Computed values

formula & case & functional & remark & O 1s binding energy shift in the initial-state approximation, relative to the O mean in the pristine film [eV] & change in the atom's initial-state O 1s binding energy on introducing the defect [eV] \\
\hline
amorphous InGaZnO4 of low density (5.24 g/cm³) & O atom (bonded to 2 In and 1 Zn; 2.53 Å from the defect) at interstitial H (charge -1; as H on metal; nearest metals Zn at 1.6 Å, Zn at 1.7 Å, Ga at 2.7 Å, Zn at 3.1 Å and In at 3.1 Å) & r²SCAN & not checked against measurements; a learned potential made the glass; usually not the lowest form at this charge; without the cell's charged background, about 0.2 eV higher per unit of positive charge; with the core hole its sign may differ & -0.21 & -0.03 \\